crystal & space group & case & theory & remark & result \\
\hline
gallium(III) arsenide & - & interstitial tantalum atom, charge +1, spin 1, about C3v symmetry, nucleus: Ga with 4 As at 2.39 to 2.61 Å and 1 Ta at 2.52 Å, 2.52 Å from the atom with the most spin & HSE06 & - & atomic spin population (Voronoi partitioning) 0.005 electrons; site-projected net spin of s character (PAW sphere) -0.016 electrons; site-projected net spin of p character (PAW sphere) -0.014 electrons; N$_{d}$↑ − N$_{d}$↓ in the atom's PAW sphere 0.010 electrons \\
homogeneous gas-phase protolytic reaction between GeH$_{4}$ and (CH$_{3}$)$_{3}$CNH$_{2}$ producing GeH$_{3}$NHC(CH$_{3}$)$_{3}$ and H$_{2}$ & - & - & transition-state theory with Eckart tunneling on ωB97M-V//ωB97X-D3(BJ) & this method missed its lab check on rates & log10 rate constant (cm3 molecule-1 s-1, 100 °C, high-P limit) -40.6; log10 rate constant (cm3 molecule-1 s-1, 200 °C, high-P limit) -34.9; log10 rate constant (cm3 molecule-1 s-1, 300 °C, high-P limit) -31.2; log10 rate constant (cm3 molecule-1 s-1, 400 °C, high-P limit) -28.5 \\
molybdenite (molybdenum(IV) sulfide) & P6$_{3}$/mmc & pair made of selenium on the sulfur site and an interstitial hydrogen atom, C_3v-symmetric center with charge +1, 2H host at measured lattice parameters & r2SCAN & - & d(H–S) at the defect 1.364 Å; total spin magnetic moment 0 μB \\
monoclinic zirconium oxide & - & carbon on the oxygen site, O site with 3 Zr ligands, mean bond length 2.09 Å, net spin moment 0 μB when the charge is +4 and 1 μB when it is +3 & r2SCAN & it has rearranged away from the named sites; such energies were too low in their lab check & E$_{em}$ for electron capture at q = +4 (vertical, if radiative) 1.26 eV; vertical absorption energy for exciting an electron from the defect at charge +3 to the conduction band 3.53 eV \\
bare Al(111) & - & band of the antisymmetric N-C stretch of CH3 bonded to N (mixed with the rock of CH3 bonded to N; the higher in wavenumber of 2 such; 4 modes per cell) at the reacting site after the step Hf(NMe2)4 → Hf(NMe2)3* + NMe2*, 1.1 nm² cell & r²SCAN+rVV10 & the product may have lower forms & mean bond length ⟨r⟩ of the stretching bonds 1.452 Å; bond-parallel Cartesian force constant k$_{∥}$ between the two bonded atoms 19.7 eV/Å²; fraction of the band's vibrational character from the assigned motion 71 % \\
Si vacancy with added 2 H near the interface of HfO2/SiO2 on Si(001) & - & 3.0 Å beneath the top (001) surface of Si in contact with SiO$_{2}$, interface 1 & HSE06 & one site in one model; this method missed its lab check & isotropic HFCC (29Si) of the atom with the largest spin population, charge state -1 -413.7 MHz \\
alpha-aluminium oxide & R$\bar{3}$c & arsenic on the oxygen site, N↑ − N↓ equivalent to 0 μB at q = +3 and 1 μB at q = +2, higher-lying local minimum at q = +3 & r2SCAN & it has rearranged away from the named sites; one charge is never the lowest (negative U); such values missed their lab check & 0 K emission peak width (FWHM) for capture of a CBM electron by the +3 charge state 0.76 eV \\
dissociation of adsorbed CH$_{3}$OH to adsorbed CH$_{2}$OH and H on Rh(111) with 1.9 preadsorbed acetylacetonate ligands per nm² & - & 1.57 nm² cell, acac: acetylacetonate & rev-vdW-DF2 & not checked against measurements & ΔE$_{r}$ (each adsorbed species calculated separately) 0.17 eV \\
α-cristobalite SiO2(101) with 4.9 Cl per nm² & - & recoil ejection of Si from the surface, kick along the outward normal to the Si atom, which has 4 Si-O bonds to the surface and lies 3.37 Å below the highest atom, 1.63 nm² cell at 0 K, one trajectory after a recoil of 28.59 eV, the departing fragment being the kicked atoms with any ligands that hung on them, less any that have broken away & r²SCAN molecular dynamics & - & elevation gain of the departing fragment at 3.95 fs 0.54 Å; elevation gain of the departing fragment at 8.39 fs 1.06 Å; elevation gain of the departing fragment at 13.17 fs 1.58 Å; elevation gain of the departing fragment at 17.52 fs 2.01 Å; elevation gain of the departing fragment at 23.6 fs 2.52 Å; elevation gain of the departing fragment at 31.13 fs 3.04 Å \\
4H-silicon carbide & - & pair made of magnesium on the silicon site and scandium on the silicon site, 4H polytype, charge -1, Cs symmetry, local vibrational mode: the 3rd highest of 3, mostly of atoms other than the defect's Mg, in a phonon gap & PBEsol at r²SCAN's lattice & its lab check passed, but had no case like this; the ground state's spin is unsure & mode frequency (harmonic) 658 cm-1 \\
CuAu-I ordered GaInAs$_{2}$ & P$\bar{4}$m2 & pair made of sulfur on the arsenic site and the gallium vacancy, mostly random alloy modeled as a (001) monolayer superlattice of In and Ga, -2 charge state, Cs point symmetry & HSE06 at r²SCAN's lattice & - & length of the S–Ga bond at the defect center in a supercell of 64 lattice sites with single-k-point sampling 2.364 Å \\
a free-standing (010) film of 5 cation layers cut from monoclinic (P21/c) HfO2 & - & bare & HSE06 on r²SCAN+rVV10 geometries & not checked against measurements; the k-mesh can miss a band edge & average bulk-based EA of the two surfaces 3.33 eV \\
intermediate in the gas-phase ligand-exchange reaction HfCl$_{4}$ + Ga(CH$_{3}$)$_{3}$ → Hf(CH$_{3}$)Cl$_{3}$ + Ga(CH$_{3}$)$_{2}$Cl & - & off-pathway species, S = 0, with both reactant-side and product-side bonds & ωB97X-D3(BJ) & - & r_Ga–Cl (bond formed during the reaction) 2.40 Å; Ga-Cl Mayer bond order (bond formed by the reaction) 0.48 \\
IGZO & P2/m & pair made of fluorine on the oxygen site and lithium on the zinc site, with an ordered cation distribution, O site with local environment 3 In + 1 Zn, mean neighbour distance 2.12 Å, net spin moment 1 μB when the charge is +1 and 0 μB when it is 0, in a metastable geometry when it is +1 & DD-r²SCAN & from an extrapolated curve; such values missed their lab check & Franck–Condon relaxation energy in charge state +1 after a vertical transition from charge state 0 1.04 eV; Huang–Rhys factor in charge state +1, starting from the geometry of charge state 0 30 \\
AlEt3 adsorbed on Si(100)-(2×1), with one F on each dimer atom & - & intact molecule, surface coverage 0.85 nm^-2 & r²SCAN+rVV10 & at best metastable, as a reacted form is lower in r2SCAN+rVV10 & d$_{min}$(Al_ads-F_surf) 2.12 Å; largest Δd(Al-C) on adsorption 0.022 Å; largest Δd(C-H) on adsorption 0.011 Å \\
HZO & Pc & fluorine on the oxygen site, O site, 1 Hf + 2 Zr neighbours at a mean 2.11 Å, net moment 0 μB at charge +1 and 1 μB at charge 0, metastable form at charge +1 & HISS & such values missed their lab check & vertical absorption energy for exciting an electron from the defect at charge 0 to the conduction band 1.63 eV \\
amorphous indium gallium zinc oxide with an atomic ratio of In:Ga:Zn = 2:1:2 & - & O atom (bonded to 2 In and 1 Zn; 3.35 Å from the defect) at interstitial H (charge -1; as H on metal; nearest metals Zn at 1.7 Å, Zn at 1.8 Å, In at 3.0 Å, Ga at 3.0 Å and In at 3.2 Å) & LAK on r²SCAN geometries & such values missed their lab check; a learned potential made the glass; usually not the lowest form at this charge & oxygen-17 quadrupolar coupling C_Q 4.71 MHz \\
an O vacancy near the interface of amorphous HfO2 on amorphous SiO2 & - & 1.3 Å into the amorphous HfO2 from interface 2, total charge 0, reaction: the O vacancy + H2 → 2 H on its cations & r2SCAN & one path at one site in one model; only H's modes are counted; not checked against measurements & ZPE correction to the forward barrier (H) -0.057 eV; ZPE(TS) − ZPE(initial state), D isotope -0.040 eV; zero-point correction to the reverse barrier with hydrogen -0.010 eV; ΔZPE of the reverse barrier with deuterium -0.007 eV; ΔE$_{ZPE}$ (reaction, H) -0.046 eV; zero-point vibrational energy (ZPVE) correction to the energy of reaction, deuterium case -0.033 eV \\
pristine W(110) & - & O atom (in C5H7O2; bonded to C, and to 2 W of the surface) of the adsorbed product of the step Cu(acac)2 → Cu(acac)* + acac*, adsorbate coverage of 0.88 per nm² & PBEsol ΔSCF on r²SCAN+rVV10 geometries & not checked against measurements; the product may have lower forms & O 1s BE shift from O with 2 bonded H neighbors in H$_{2}$O vapor (WF of the adsorbate-free surface added) -3.13 eV \\
Si3N4 on the polar faces of Al0.25Ga0.75N & - & N vacancy (charge +2; spin moment 1 μB; 5.8 Å into the Al0.25Ga0.75N from the interface at the N face (000-1) of Al0.25Ga0.75N; nearest its centre are Ga at 2.1 Å, Al at 2.1 Å and Ga at 2.2 Å) in a stack & PBEsol on HSE06 geometries & atoms' shifts narrowly missed their lab check; one small model of the interface & initial-state Ga 2p binding energy shift due to the defect, for a single atom 2.1 Å from the defect centre 1.29 eV; initial-state Al 2p binding energy shift due to the defect, for a single atom 2.1 Å from the defect centre 1.37 eV; initial-state Ga 2p binding energy shift due to the defect, for a single atom 2.2 Å from the defect centre 1.28 eV; initial-state Al 2p binding energy shift due to the defect, for a single atom 2.6 Å from the defect centre 0.72 eV; ground-state (initial-state) N 1s binding-energy shift due to the defect, averaged over 2 atoms 3.1 Å from the defect's centre, 3rd highest in value of the 3 sorts at that distance 0.69 eV; initial-state N 1s binding-energy shift caused by the defect, mean over 3 atoms 3.1 Å from the defect's centre, the 2nd highest in value of 3 sorts there 0.83 eV \\
aluminum arsenide & - & tungsten on the aluminum site, q = +1, 2 unpaired spins & r²SCAN + T-matrix & not checked against measurements; the defect's scattering is probably a little low; a charged defect's resonance can depend on the cell's size; leaves out scattering by the defect's spin or reorientation & lowest phonon scattering resonance frequency (sharp or broad) from phase-shift analysis 2.1 THz \\
amorphous indium gallium oxide with an atomic In:Ga ratio of 2:1 & - & O atom (bonded to 4 In; 3.98 Å from the defect) at an O vacancy (charge 0; the missing O was bonded to 4 In; nearest metals In at 1.8 Å, In at 1.9 Å, In at 2.4 Å, In at 2.5 Å and Ga at 3.5 Å) & r2SCAN & not checked against measurements; a learned potential made the glass; with the core hole its sign may differ & O 1s binding energy shift in the initial-state approximation, relative to the O mean in the pristine film 0.20 eV; initial-state ΔBE(O 1s) vs. the same atom without the defect 0.01 eV \\
grain-boundary F in bcc Ta, S3 (112)[1$\bar{1}$0] symmetric tilt boundary & - & replacing Ta at the most compressed boundary site, coverage of one solute atom per 0.80 nm² & r2SCAN & this method missed its lab check; the solute relaxes over 1 Å off that site & segregation energy with respect to the interstitial solute in bulk Ta (negative if bound) 0.91 eV \\
Ge(111), with one H on each top Ge atom & - & etch step (*Ge)GeF3 + HF(g) + H2O(g) → *GeH + GeF4(g) + H2O(g) (HF breaking the last Ge-Ge back bond, with H2O as the proton's relay; once the site has reacted with 2 HF), 1.25 nm² cell & r²SCAN+rVV10 & may include the relief of strain in an etched pit; other bonds change too; the product probably lies well above its usual form & dipole moment change Δμ$_{z}$ per cell (z pointing out of the surface, after minus before the step, any volatile product removed) 0.56 e Å \\